YRbO$_2$ (space group No. 166)
functional: r2SCAN+rVV10
computed least direct gap: 4.27 eV
computed band gap with spin-orbit coupling: 4.09 eV